BLYP gives AgBiSeTe (space group No. 166) (remark: doubtful) a reciprocal of the direction-averaged inverse hole effective mass of 0.448 m₀.

DFT-LDA gives CS2 (space group No. 64) (under an applied pressure of 0.5 GPa) (remark: doubtful: it relaxed to a cell whose proportions differ from the given one's by over 8%) a reciprocal of the direction-averaged inverse hole effective mass of 0.879 m₀.

HLE17 predicts that 6H-SiC (applied [1-100]–[11-20] shear of +2.25%) has a reciprocal of the direction-averaged inverse hole effective mass of 0.683 m₀ and a median energy of optical excitations of 8.153 eV. Experimentally, unstrained SiC (6H, P63mc) has a hole mass of 1 m_e (single overall value).

r²SCAN+D4 predicts that C2HCl5 (space group No. 62) (+2.4% [001] uniaxial strain) has a reciprocal of the direction-averaged inverse hole effective mass of 4.006 m₀.